Calculated properties

Within r2SCAN, Ag$_2$SnSe$_3$ (Cmc2$_1$) (-1.5% biaxial strain in the (001) plane) is found to have a mean atomic volume of 27.5 Å³/atom.

Li$_2$GeCl$_4$ (I4/mmm) was studied in rev-vdW-DF2, where its electron band mass equals 0.26 m_0.

CrAl (Fd-3m) (+3% biaxial strain in the (110) plane) was studied in WC, where its computed minimum direct energy gap equals 0.503 eV.

Within HSE06, Pb$_3$CdSSe$_3$ (Imm2) (+2% uniaxial strain along [100], other dimensions held) is found to have an electron band mass of 0.18 m_0.

Within PBEsol, InNbP$_2$O$_8$ (C2/m) is found to have a median energy of optical transitions of 6.024 eV.

Within LDA, B$_3$AlP$_3$As (Pmm2) (remark: doubtful: the gap is so narrow that the bands may be crossed or inverted) is found to have a computed minimum direct energy gap of 0.081 eV.

Within HSE06, La$_2$SnO$_2$ (I4/mmm) is found to have a formation enthalpy of -2.63 eV per atom.

Within SOGGA, Fe$_2$V$_2$O$_7$ (C2/c) is found to have a magnetization M of 0.73 μ_B/atom.

Within HLE17, CaZrNb2O8 (I-4m2) (+1.5% shear strain between [110] and [001]) is found to have a computed band gap of 3.49 eV.

Within HSE06, BiSbO$_2$Se (Cmmm) (-2.25% biaxial strain in the (001) plane, other dimensions held) is found to have a computed band gap of 0.37 eV.

Within r2SCAN, MnAl$_2$TiO$_6$ (R3) (remark: not the ground state) is found to have a mean atomic volume of 9.5 Å³/atom.

Within WC, AgNi (P4/mmm) is found to have a density of states within about 0.2 eV of the Fermi energy of 1.463 states/eV per atom, an average Fermi velocity of 2.446 10⁵ m/s, a spin polarization near the Fermi level of -55.61 % and a largest on-site spin moment of 0.289 Bohr magnetons.

Within GFN1-xTB (tight binding), carbon (Cmcm) is found to have a total energy with respect to the C2/m structure of 80.99 meV/atom.

NiPd$_4$In (Cmmm) (at 1.5 GPa) was studied in PBEsol, where its magnetization M equals 0.11 μ_B/atom.

B$_2$NP (Pmma) was studied in LDA (remark: doubtful: it includes the strain energy of another functional's geometry), where its formation enthalpy equals -0.35 eV per atom.

CdHfN$_2$ (I4$_1$/amd) was studied in WC, where its computed band gap equals 0.69 eV.